According to r²SCAN+rVV10, thiophene adsorbed on hydroxylated α-Al2O3(0001), with 15.3 bridging OH per nm² (adsorbed as the whole molecule, 0.73 per square nanometre) (remark: not checked against measurements) has an adsorption energy E_ads (negative = exothermic) of -0.49 eV.
According to rev-vdW-DF2//r²SCAN+rVV10, phenol adsorbed on α-quartz SiO2(0001) with 9.7 geminal silanols per nm² (coverage 0.70 per nm², intact) (remark: the same calculation in r2SCAN+rVV10 missed its lab check) has an adsorption energy E_ads (negative = exothermic) of -0.62 eV.
At the rev-vdW-DF2//r²SCAN+rVV10 level, SiH4 adsorbed on Si(100)-(2×1), with one F on each dimer atom (coverage 0.85 per nm², intact) (remark: not checked against measurements) shows an adsorption energy E_ads (negative = exothermic) of -0.21 eV.
At the rev-vdW-DF2//r²SCAN+rVV10 level, adsorbed SiBr4 on β-Si3N4(0001) with surface densities of 6.0 nm⁻² NH2 and 6.0 nm⁻² NH (adsorbed as the whole molecule, 0.67 per square nanometre) (remark: not checked against measurements) shows an adsorption energy E_ads (negative = exothermic) of -0.37 eV.
At the rev-vdW-DF2 level, HBr on Si-terminated hexagonal MoSi2(10-11) (remark: this method missed its lab check) shows an E_ads (negative if bound) of -0.29 eV.
At the r²SCAN+rVV10//rev-vdW-DF2 level, cyclo[CH2CH2CH2CH2CH2]/θ-CuAl2(001) (Al-terminated) (remark: the same calculation in rev-vdW-DF2 missed its lab check) shows an E_ads (negative if bound) of -0.38 eV and an energy of formation from CH4(g) and H2(g) of 3.55 eV.
At the rev-vdW-DF2//r²SCAN+rVV10 level, SiCl4 on Ge(110) whose top Ge atoms each carry one H (adsorbed as the whole molecule, 0.74 per square nanometre) (remark: not checked against measurements) shows an adsorption energy E_ads (negative = exothermic) of -0.28 eV.
At the rev-vdW-DF2 level, NO adsorbed on the clean Cu(111) surface (adsorbed as the whole molecule, 1.14 per square nanometre) (remark: the same calculation in r2SCAN+rVV10 missed its lab check) shows an adsorption energy E_ads (negative = exothermic) of -1.25 eV.
At the RPBE//rev-vdW-DF2 level, atomic F adsorbed on Mo(110) precovered with 6.2 O per nm² (1.12 nm² cell) (remark: the same calculation in rev-vdW-DF2 missed its lab check on clean surfaces) shows an E_ads (negative if bound) of -4.55 eV and a change in E_ads with respect to the pristine surface (positive = less strongly bound) of 0.06 eV.
According to ωB97M-V//r²SCAN+rVV10, AlEt3 adsorbed on fluorinated wurtzite ZnO(10-10), with 11.9 F per nm² (adsorbed as the whole molecule, 0.75 per square nanometre) (remark: not checked against measurements; counts from the monomer, though the vapour can be largely dimers; the surface is metastable, as it has a lower form; a bond of the surface opens) has an adsorption energy E_ads (negative = exothermic) of -1.81 eV.
According to ωB97M-V//r²SCAN+rVV10, SiH3(NMe2) adsorbed on a free monolayer of WSe2 (adsorbed as the whole molecule, 0.66 per square nanometre) (remark: not checked against measurements) has an adsorption energy E_ads (negative = exothermic) of -0.55 eV.
According to rev-vdW-DF2//r²SCAN+rVV10, adsorbed HfCl4 on a bare monoclinic ZrO2 (-111) surface (adsorbed as the whole molecule, 0.75 per square nanometre) (remark: not checked against measurements; partly dissociated, with a bond stretched by over 18%) has an adsorption energy E_ads (negative = exothermic) of -2.88 eV.
At the ωB97M-V//r²SCAN+rVV10 level, SiH2(NEt2)2 adsorbed on 4H-SiC(0001), with one OH on each top Si atom (coverage 0.56 per nm², intact) (remark: not checked against measurements; an idealized termination) shows an adsorption energy E_ads (negative = exothermic) of -0.73 eV.
According to RPBE-D3//r²SCAN+rVV10, pyrrole adsorbed on bare monoclinic WO3(001) (coverage 0.92 per nm², intact) has an adsorption energy E_ads (negative = exothermic) of -0.83 eV.
At the rev-vdW-DF2 level, Ru(Me-amd)2(CO)2 adsorbed on Ru(0001) precovered with 10.1 H per nm² (1.59 nm² cell, Me-amd: N,N'-dimethylacetamidinate) (remark: this method missed its lab check on clean surfaces; the search may have missed a lower arrangement of the layer) shows an E_ads (negative if bound) of -2.98 eV and a change in E_ads with respect to the pristine surface (positive = less strongly bound) of 0.65 eV.
At the rev-vdW-DF2//r²SCAN+rVV10 level, O2 on clean MgO(100) (adsorbed as the whole molecule, 0.71 per square nanometre) (remark: not checked against measurements) shows an adsorption energy E_ads (negative = exothermic) of -0.10 eV.